Calculated properties

crystal; space group; functional; formation energy from the elements [eV/atom]; expt.
Li₂Ca₁₁Mg₂₁Ge₂O₃₆; P3m1; PBE0; -2.65; -
Nb₂Ga₂GeSi; Cmcm; DFT-r2SCAN; -0.32; -
NaScS₂; R3̄m; DFT-HSE06; -1.95; -
Sn₃O₄ (tritin tetroxide); P2₁/c; DFT-HSE06; -1.43; -
Li₁₄MnO₈H; Cm; DFT-r2SCAN; -1.77; -
Y₂₀Hf₉N₃₂; Cm; DFT-HSE06; -1.77; -
Ti₂TaNbC₄; I4̄m2; DFT-r2SCAN; -0.88; -
BaZr₁₂C₉O₆; Cmcm; DFT-r2SCAN; -1.87; -
MnFe₃CoAs₄; Cm; DFT-r2SCAN; -0.11; -
InGaW₆Te₆; Pm; DFT-r2SCAN; -0.06; -
Mg₂Cd₈Be₁₀Se₁₅S₅; Pc; r2SCAN+rVV10; -0.93; -
Ti₄O₅; I4/m; DFT-r2SCAN; -2.95; -
ordered Cd₀.₅Zn₀.₅Te; R3m; HSE06+D3; -0.48; -
Ca₁₆BiSi₇O₃₁F; Cm; PBE0; -3.09; -
SrNdGaO₄; P2₁/c; DFT-r2SCAN; -2.96; -
Y26Ni4Co9PdSi13I25; R3; DFT-r2SCAN; -1.15; -
YSc₁₂Zr₆Pt₄₅; R3m; DFT-r2SCAN; -1.13; -
CsSn15Te15F; P1; r2SCAN+rVV10; -0.38; -
Ag₂O(SO₄)₂; I4₁md; DFT-r2SCAN; -0.78; -
TaZnGa₂; P4/mmm; DFT-PBEsol; -0.11; -
P2Te3; P21/c; r2SCAN+rVV10; 0.12; -
Yb₄Ir₇As₆; Im3̄m; DFT-r2SCAN; -0.83; -
La₂BC; C2/m; DFT-r2SCAN; -0.36; -
orthorhombic tin monosulfide; Pnma; r2SCAN+rVV10; -0.52; formation enthalpy = -100 kJ/mol (298 K)